Gd2Os (space group I4/mmm); r2SCAN+rVV10; G-modulus 27 GPa; Young's modulus (Y) 70 GPa
cristobalite-type BAsO4 (space group I-4); r2SCAN; density ρ 3.63 g/cm3; energy relative to competing phases -60 meV per atom; atomization energy per atom 5.23 eV atom⁻¹ [experimental value: density = 3.64 g/cm³ (tetragonal, 298 K)]
AuCK (space group #63); r2SCAN; E$_{f}$ -0.2 eV atom⁻¹
CoLa$_{2}$ (space group #62); r2SCAN; G-modulus 17 GPa; Young's modulus (Y) 44 GPa
O$_{4}$SrTi$_{2}$ (space group #63); HSE06; volume per atom 12 Å³/atom
CsHf$_{2}$N$_{5}$Zr$_{2}$ (space group #166); r2SCAN+rVV10; total magnetic moment per atom 0.0 μB per atom
NaNiO$_{9}$V$_{3}$ (space group #40); PBEsol; E$_{f}$ -2.1 eV atom⁻¹
As$_{7}$MoRe$_{2}$ (space group #42); r2SCAN+rVV10; B$_{0}$ 175 GPa
AlCo$_{3}$Hf$_{2}$ (space group #166); r2SCAN (remark: the magnetic order is undecided); maximum on-site magnetic moment 1.13 Bohr magnetons; magnetization 0.00 T; magnitude of the spin polarisation P at the Fermi energy 0.00 %; min(E$_{non}$-FM) − E$_{FM}$ 0.0 meV per magnetic atom
S$_{6}$Sc$_{2}$Ta (space group #148); r2SCAN+D4; area-normalized exfoliation energy 21.5 meV Å⁻²; exfoliation energy E$_{exf}$ (dispersion term omitted) 9.6 meV Å⁻²
Cd2(OH)2ClF (space group Pmc21), (010) surface, against: Si; r2SCAN+rVV10; E$_{vac}$ − E$_{VBM}$ (semilocal DFT) 7.39 eV; E$_{vac}$ − E$_{CBM}$ (semilocal DFT) 4.32 eV
Ni6Rh3Sb7Te5 (space group P31m); r2SCAN; density ρ 8.07 g/cm3; energy relative to competing phases 53 meV per atom; atomization energy per atom 3.80 eV atom⁻¹; N(E$_{F}$) 0.39 per eV per atom